SrMg5TeSe5 [P1, no. 1] | WC (remark: doubtful: it includes the strain energy of another functional's geometry) | energy of mixing from SrMg5Te6 and SrMg5Se6 in the C2/m structure: 15.45 meV/atom